{"formula": "NH2 adsorbed on Ir(111) precovered with 1.9 (Cp) per nm²", "case": "1.61 nm² cell", "xc": "optB88-vdW//rev-vdW-DF2", "remark": "the same calculation in rev-vdW-DF2 missed its lab check on clean surfaces; the layer rearranges into a lower form than its reference", "formation energy relative to NH3(g) and H2(g) [eV]": -0.19}
{"formula": "PtO(MeCp) adsorbed on Pt(111)", "xc": "RPBE//rev-vdW-DF2", "remark": "the same calculation in rev-vdW-DF2 missed its lab check; an adsorbate's ring lies on the surface, and has nearly left its metal", "formation energy relative to Pt(s), CH4(g), H2O(g) and H2(g) [eV]": 9.40}
{"formula": "an O vacancy in amorphous In-La oxide (In:La = 5:1)", "case": "mean over sites, Fermi level at the conduction band minimum, against ½O2", "xc": "HISS", "remark": "a learned potential made the glass; not checked against measurements; some of its traps are shallow in r2SCAN, and may ionise in a larger cell; at some sites another trap is over 1 eV lower", "E^f (q = 0) [eV]": 4.16}
{"formula": "an O vacancy near the interface of amorphous SiO2 on amorphous InGaZnO4", "case": "5.6 Å into the amorphous SiO2 from interface 1, at a site bonded to 2 Si, Fermi level at the VBM of amorphous InGaZnO4, against O2 molecules", "xc": "HSE06", "remark": "one site in one model; a lower state of another sort isn't counted; not converged with the cell's size; not checked against measurements", "defect formation energy E_f for q = +2 [eV]": -1.60}
{"formula": "interstitial H near the interface of amorphous SiO2 on monolayer MoS2", "case": "0.4 Å into the monolayer MoS2 from interface 2, bonded to 1 O at charge +1, bonded to 1 S at charge -1, Fermi level at the VBM of monolayer MoS2, against H2 molecules", "xc": "r2SCAN+rVV10", "remark": "one site in one model; not converged with the cell's size; not checked against measurements", "defect formation energy E_f for q = -1 [eV]": 3.10}
{"formula": "O vacancy in the interfacial region between an amorphous Al2O3 film and the SnO(001) substrate", "case": "site with bonds to 2 Al in the amorphous Al2O3 layer, 0.8 Å from interface 2, E_F at the top of the SnO valence band, with respect to O2 molecules", "xc": "r2SCAN+rVV10", "remark": "one site in one model; includes a wider rearrangement of the stack; not converged with the cell's size; a lower structure may be missing; not checked against measurements", "defect formation energy E_f for q = +2 [eV]": 6.59}
{"formula": "Hf(MeCp)2 adsorbed on Hf/N-terminated HfN(100)", "xc": "optB88-vdW//rev-vdW-DF2", "remark": "the same calculation in rev-vdW-DF2 missed its lab check", "formation energy referenced to solid Hf and gas-phase CH4 and H2 [eV]": 9.73}
{"formula": "cyclo[C(CH3)CH2CH2CH2CH2] on the Al-terminated (110) surface of D0₂₃ ZrAl3", "xc": "optB88-vdW//rev-vdW-DF2", "remark": "the same calculation in rev-vdW-DF2 missed its lab check", "formation energy relative to CH4(g) and H2(g) [eV]": 3.95}